{"compound": "beta-MoSi2", "method": "GW (G0W0 from HSE06)", "computed minimum direct energy gap [eV]": 0.890}